Simulation summary

Task: estimate the harmonic transition-state theory on r2SCAN+rVV10//rev-vdW-DF2 result for the dissociative step Si₂Cl₆* → 2 SiCl₃* on the Si-terminated NbSi₂(101̄2) slab precovered to 3.9 Si nm⁻² (surface cell area 1.53 nm²) (remark: the same calculation in rev-vdW-DF2 missed its lab check on clean surfaces' barriers; the search may have missed a lower arrangement of the layer; DFT didn't follow the whole path).
Answer: log10 of the forward rate constant in s⁻¹ (200 °C) 7.2, log10 of the forward rate constant in s⁻¹ (300 °C) 8.1, log10 of the forward rate constant in s⁻¹ (400 °C) 8.7 and log10 of the reaction probability per collision from the gas (300 °C) -4.0

Q: What does harmonic transition-state theory on optB88-vdW//rev-vdW-DF2 give for the Si₂H₆* + F* → SiH₃SiH₂* + HF* step on Si-terminated TiSi₂(111) in the C54 structure at 15.4 nm⁻² F precoverage (surface cell area 1.36 nm²) (remark: the same calculation in rev-vdW-DF2 missed its lab check on clean surfaces' barriers; the surface itself rearranges; the layer rearranges into a lower form than its reference; it may split as it lands; an adsorbed state may be short-lived; the layer has a lower arrangement that the search missed; may include a further rebuilding of the surface)?
A: The log10 of the forward rate constant in s⁻¹ (200 °C, per site at unit coverages) is -12.3, the log10 of the forward rate constant in s⁻¹ (300 °C, per site at unit coverages) is -8.2 and the log10 of the forward rate constant in s⁻¹ (400 °C, per site at unit coverages) is -5.3.

Task: estimate the harmonic transition-state theory on r2SCAN+rVV10//rev-vdW-DF2 result for the reaction Si2H6* → 2 SiH3* on Si-terminated tetragonal WSi2(112) precovered with 4.0 N(CH3)2 per nm² (1.24 nm² cell) (remark: the same calculation in rev-vdW-DF2 missed its lab check on clean surfaces' barriers; DFT didn't follow the whole path).
Answer: log10 of the forward rate constant in s⁻¹ (200 °C) -1.5, log10 of the forward rate constant in s⁻¹ (300 °C) 0.5, log10 of the forward rate constant in s⁻¹ (400 °C) 2.0, log10 of the backward rate constant in s⁻¹ (300 °C, per site at unit coverages) -4.1 and log10 of the reaction probability per collision from the gas (300 °C, if the layer doesn't block it) -12.0

Q: What does harmonic transition-state theory on r2SCAN+rVV10//rev-vdW-DF2 give for the reaction Rh(CH2CHCHCH2)(Cp)* → Rh(CH2CHCCH2)(Cp)* + H* on Rh(111) precovered with 12.7 H per nm² (1.57 nm² cell) (remark: the same calculation in rev-vdW-DF2 missed its lab check on clean surfaces' barriers; an adsorbate's ring lies on the surface, and has nearly left its metal; an adsorbed state may be short-lived; the barrier may be too high, as the path starts above the reactants' lowest state; the slab's lower magnetic state isn't used; may be too fast, as any rise to the separated fragments isn't counted)?
A: The log10 of the forward rate constant in s⁻¹ (200 °C) is -2.9, the log10 of the forward rate constant in s⁻¹ (300 °C) is -0.1 and the log10 of the forward rate constant in s⁻¹ (400 °C) is 1.9.

Q: What does harmonic transition-state theory on rev-vdW-DF2 give for the splitting of an adsorbed H₂ molecule into 2 H adatoms on O-precovered Mo(321), O coverage 10.8 nm⁻² (surface cell area 1.11 nm²) (remark: this method missed its lab check on clean surfaces' barriers)?
A: The log10 of the forward rate constant in s⁻¹ (200 °C) is 11.4, the log10 of the forward rate constant in s⁻¹ (300 °C) is 11.6, the log10 of the forward rate constant in s⁻¹ (400 °C) is 11.8 and the log10 of the reaction probability per collision from the gas (300 °C, if the layer doesn't block it) is -0.1.

Task: estimate the harmonic transition-state theory on optB88-vdW//rev-vdW-DF2 result for the reaction RuCl2(CO)3* → RuCl2(CO)2* + CO* on Ru/Si-terminated CsCl-type RuSi(110) precovered with 14.4 Si per nm² (0.97 nm² cell) (remark: the same calculation in rev-vdW-DF2 missed its lab check on clean surfaces' barriers; the surface itself rearranges; the barrier may be too high, as the path starts above the reactants' lowest state; only an estimate, as no saddle converged; may be too fast, as any rise to the separated fragments isn't counted).
Answer: log10 of the forward rate constant in s⁻¹ (200 °C) 1.3, log10 of the forward rate constant in s⁻¹ (300 °C) 3.1 and log10 of the forward rate constant in s⁻¹ (400 °C) 4.4

Task: estimate the harmonic transition-state theory on r2SCAN+rVV10//rev-vdW-DF2 result for the reaction SiH2I2* → SiHI2* + H* on Si-terminated MnP-type RhSi(011) (axes b < a < c) precovered with 12.6 Si per nm² (1.58 nm² cell) (remark: the same calculation in rev-vdW-DF2 missed its lab check on clean surfaces' barriers; the search may have missed a lower arrangement of the layer).
Answer: log10 of the forward rate constant in s⁻¹ (200 °C) 9.5, log10 of the forward rate constant in s⁻¹ (300 °C) 10.1, log10 of the forward rate constant in s⁻¹ (400 °C) 10.4, log10 of the backward rate constant in s⁻¹ (300 °C, per site at unit coverages) 1.8 and log10 of the reaction probability per collision from the gas (300 °C) -1.3

Task: estimate the harmonic transition-state theory on optB88-vdW//rev-vdW-DF2 result for the surface reaction SiCl₂I(ads) → SiClI(ads) + Cl(ads) on ScSi(010) with mixed Sc/Si termination (c < a < b) (remark: the same calculation in rev-vdW-DF2 missed its lab check on barriers).
Answer: log10 of the forward rate constant in s⁻¹ (200 °C) 11.5, log10 of the forward rate constant in s⁻¹ (300 °C) 11.8, log10 of the forward rate constant in s⁻¹ (400 °C) 11.9 and log10 of the backward rate constant in s⁻¹ (300 °C, per site at unit coverages) 3.8

Task: estimate the harmonic transition-state theory on r2SCAN+rVV10//rev-vdW-DF2 result for the reaction SiH₃SiH₂SiH₂* → SiH₃SiH₂* + SiH₂* on Mo/Si-terminated tetragonal MoSi₂(110) (remark: the same calculation in rev-vdW-DF2 missed its lab check on barriers; a bond is so stretched that an adsorbate may be little more than its pieces).
Answer: log10 of the forward rate constant in s⁻¹ (200 °C) 7.3, log10 of the forward rate constant in s⁻¹ (300 °C) 8.3 and log10 of the forward rate constant in s⁻¹ (400 °C) 9.0

Q: What does harmonic transition-state theory on r2SCAN+rVV10//rev-vdW-DF2 give for the reaction HfCp(NH)Cl* → HfCpNCl* + H* on Hf/N-terminated HfN(100) (remark: the same calculation in rev-vdW-DF2 missed its lab check on barriers; the barrier may be too low, as DFT didn't follow the whole path)?
A: The log10 of the forward rate constant in s⁻¹ (200 °C) is -1.7, the log10 of the forward rate constant in s⁻¹ (300 °C) is 0.8, the log10 of the forward rate constant in s⁻¹ (400 °C) is 2.6 and the log10 of the backward rate constant in s⁻¹ (300 °C, per site at unit coverages) is 1.8.

Task: estimate the harmonic transition-state theory on r2SCAN+rVV10//rev-vdW-DF2 result for the reaction Sc(MeCp)3* → Sc(cyclo[C(CH2)CHCHCHCH])(MeCp)2* + H* on Al/Sc-terminated Al3Sc(111) precovered with 15.3 Al per nm² (2.03 nm² cell) (remark: the same calculation in rev-vdW-DF2 missed its lab check on clean surfaces' barriers; the surface itself rearranges; may be too fast, as any rise to the separated fragments isn't counted).
Answer: log10 of the forward rate constant in s⁻¹ (200 °C) 2.1, log10 of the forward rate constant in s⁻¹ (300 °C) 3.9, log10 of the forward rate constant in s⁻¹ (400 °C) 5.2 and log10 of the reaction probability per collision from the gas (300 °C) -4.1

Task: estimate the harmonic transition-state theory on rev-vdW-DF2 result for Ni(tmeda)Cl₂* + AlI₃* → Ni(tmeda)Cl* + AlClI₃* on Al-terminated Ni₂Al₃(101̄1) (tmeda: tetramethylethylenediamine) (remark: this method missed its lab check on barriers; further bonds break past the saddle).
Answer: log10 of the forward rate constant in s⁻¹ (200 °C, per site at unit coverages) 9.8, log10 of the forward rate constant in s⁻¹ (300 °C, per site at unit coverages) 10.3 and log10 of the forward rate constant in s⁻¹ (400 °C, per site at unit coverages) 10.7

Q: What does harmonic transition-state theory on optB88-vdW//rev-vdW-DF2 give for the reaction Ir(C2H4)(Cp)* → Ir(Cp)* + C2H4* on Ir(211) (remark: the same calculation in rev-vdW-DF2 missed its lab check on barriers; an adsorbate's ring lies on the surface, and has nearly left its metal)?
A: The log10 of the forward rate constant in s⁻¹ (200 °C) is 10.9, the log10 of the forward rate constant in s⁻¹ (300 °C) is 11.4 and the log10 of the forward rate constant in s⁻¹ (400 °C) is 11.7.

Q: What does harmonic transition-state theory on optB88-vdW//rev-vdW-DF2 give for the reaction Ru(acac)3* → Ru(acac)2* + acac* on Al-terminated RuAl(100) precovered with 22.3 Ru per nm² (1.61 nm² cell, acac: acetylacetonate) (remark: the same calculation in rev-vdW-DF2 missed its lab check on clean surfaces' barriers; the barrier may be too high, as the path starts above the reactants' lowest state; the search may have missed a lower arrangement of the layer; only an estimate, as no saddle converged; may be too fast, as any rise to the separated fragments isn't counted)?
A: The log10 of the forward rate constant in s⁻¹ (200 °C) is 8.8, the log10 of the forward rate constant in s⁻¹ (300 °C) is 9.6, the log10 of the forward rate constant in s⁻¹ (400 °C) is 10.1 and the log10 of the reaction probability per collision from the gas (300 °C) is 0.0.

Q: What does harmonic transition-state theory on r2SCAN+rVV10//rev-vdW-DF2 give for the surface reaction Si₃H₈_ads → SiH₃SiH₂_ads + SiH₃_ads at the Si/Ti-terminated (0001) surface of Ti₅Si₃ (remark: the same calculation in rev-vdW-DF2 missed its lab check on barriers; run without spin, with rev-vdW-DF2's change with spin added; the program warned about an electronic state; it probably has a faster way to split; no saddle, as the path falls straight to the products)?
A: The log10 of the forward rate constant in s⁻¹ (200 °C) is 12.0, the log10 of the forward rate constant in s⁻¹ (300 °C) is 11.9, the log10 of the forward rate constant in s⁻¹ (400 °C) is 11.9, the log10 of the backward rate constant in s⁻¹ (300 °C, per site at unit coverages) is -6.1 and the log10 of the reaction probability per collision from the gas (300 °C) is 0.0.

Q: What does harmonic transition-state theory on rev-vdW-DF2 give for adsorbed CH₂CHCH₂ → adsorbed CH₂CHCH + adsorbed H on θ-CuAl₂(101) with Al/Cu termination (remark: this method missed its lab check on barriers; the surface itself rearranges)?
A: The log10 of the forward rate constant in s⁻¹ (200 °C) is 1.2, the log10 of the forward rate constant in s⁻¹ (300 °C) is 3.2 and the log10 of the forward rate constant in s⁻¹ (400 °C) is 4.6.

Task: estimate the harmonic transition-state theory on optB88-vdW//rev-vdW-DF2 result for *Mo(NH₃)P(PF₃)₄ → *Mo(NH₃)P(PF₃)₃ + *PF₃ on β-Mo₂N(001) (Mo/N-terminated) (remark: the same calculation in rev-vdW-DF2 missed its lab check on barriers).
Answer: log10 of the forward rate constant in s⁻¹ (200 °C) 5.8, log10 of the forward rate constant in s⁻¹ (300 °C) 7.3, log10 of the forward rate constant in s⁻¹ (400 °C) 8.3 and log10 of the backward rate constant in s⁻¹ (300 °C, per site at unit coverages) -0.4

Q: What does harmonic transition-state theory on RPBE//rev-vdW-DF2 give for hfac ligand transfer from BH₂OC(CF₃)(CHC(CF₃)(O))* to the Ru(0001) surface to give BH₂* (hfac: hexafluoroacetylacetonate) (remark: a lower, chelated state may have been missed)?
A: The log10 of the forward rate constant in s⁻¹ (200 °C) is 5.0, the log10 of the forward rate constant in s⁻¹ (300 °C) is 6.4 and the log10 of the forward rate constant in s⁻¹ (400 °C) is 7.4.

Q: What does harmonic transition-state theory on rev-vdW-DF2 give for the reaction Al(CH₃)₂Cl* → Al(CH₃)₂* + Cl* on Al-terminated Al₃Ta(110) precovered with 8.6 CH₃O per nm² (surface cell area 1.4 nm²) (remark: this method missed its lab check on clean surfaces' barriers; an adsorbed state may be short-lived; the layer has a lower arrangement that the search missed; the saddle has no imaginary mode on a rigid slab; the surface itself rearranges; the layer rearranges into a higher form than its reference, and a lower one may exist; may be too fast, as any rise to the separated fragments isn't counted)?
A: The log10 of the forward rate constant in s⁻¹ (200 °C) is -12.6, the log10 of the forward rate constant in s⁻¹ (300 °C) is -8.8 and the log10 of the forward rate constant in s⁻¹ (400 °C) is -6.1.

Q: What does harmonic transition-state theory on r2SCAN+rVV10//rev-vdW-DF2 give for the reaction ZrCpCl3* + H* → ZrCpCl2* + HCl* on Al-terminated D023-ZrAl3(110) (remark: the same calculation in rev-vdW-DF2 missed its lab check on barriers; the path's real top is probably higher; only an estimate, as no saddle converged)?
A: The log10 of the forward rate constant in s⁻¹ (200 °C, per site at unit coverages) is -3.4, the log10 of the forward rate constant in s⁻¹ (300 °C, per site at unit coverages) is -0.4, the log10 of the forward rate constant in s⁻¹ (400 °C, per site at unit coverages) is 1.6 and the log10 of the backward rate constant in s⁻¹ (300 °C, per site at unit coverages) is 10.6.

Task: estimate the harmonic transition-state theory on rev-vdW-DF2 result for the reaction SiCl2* → SiCl* + Cl* on Si-terminated Mo3Si(110) precovered with 14.8 F per nm² (1.35 nm² cell) (remark: this method missed its lab check on clean surfaces' barriers; the surface itself rearranges; the layer rearranges into a lower form than its reference; the layer has a lower arrangement that the search missed; the barrier may be too high, as the path starts above the reactants' lowest state; counts from the reactant's rearranged layer; the top may be too high, as its layer is in a higher form than the reactant's; may include a further rebuilding of the surface; only an estimate, as no saddle converged).
Answer: log10 of the forward rate constant in s⁻¹ (200 °C) -1.4, log10 of the forward rate constant in s⁻¹ (300 °C) 0.9 and log10 of the forward rate constant in s⁻¹ (400 °C) 2.5

Q: What does harmonic transition-state theory on r2SCAN+rVV10//rev-vdW-DF2 give for the reaction SiH₃Cl* → SiH₂Cl* + H* on Si-terminated NiSi₂(111) precovered with 7.8 CO per nm² (surface cell area 1.15 nm²) (remark: the same calculation in rev-vdW-DF2 missed its lab check on clean surfaces' barriers; the surface itself rearranges; the layer rearranges into a lower form than its reference; an adsorbed state may be short-lived; the layer has a lower arrangement that the search missed; counts from the reactant's rearranged layer; the layer is metastable)?
A: The log10 of the forward rate constant in s⁻¹ (200 °C) is 2.1, the log10 of the forward rate constant in s⁻¹ (300 °C) is 3.8 and the log10 of the forward rate constant in s⁻¹ (400 °C) is 5.0.

Task: estimate the harmonic transition-state theory on r2SCAN+rVV10//rev-vdW-DF2 result for the reaction NH2* + O* → NH* + OH* on Si-terminated HfSi(210) (axes b < c < a) (remark: the same calculation in rev-vdW-DF2 missed its lab check on barriers).
Answer: log10 of the forward rate constant in s⁻¹ (200 °C, per site at unit coverages) -0.1, log10 of the forward rate constant in s⁻¹ (300 °C, per site at unit coverages) 2.2, log10 of the forward rate constant in s⁻¹ (400 °C, per site at unit coverages) 3.7 and log10 of the backward rate constant in s⁻¹ (300 °C, per site at unit coverages) 2.6

Q: What does harmonic transition-state theory on RPBE//rev-vdW-DF2 give for the reaction Al(CH₃)₂Cl* → Al(CH₃)Cl* + CH₃* on the Al/Co termination of CoAl(110) precovered by CH₃ at 6.6 per nm² (surface cell area 0.91 nm²) (remark: the layer rearranges into a higher form than its reference, and a lower one may exist; an adsorbed state may be short-lived; the barrier may be too high, as the path starts above the reactants' lowest state; the saddle has no imaginary mode on a rigid slab; may be too fast, as any rise to the separated fragments isn't counted; the reactant is unbound in this method, so this means little)?
A: The log10 of the forward rate constant in s⁻¹ (200 °C) is 1.3, the log10 of the forward rate constant in s⁻¹ (300 °C) is 3.2 and the log10 of the forward rate constant in s⁻¹ (400 °C) is 4.6.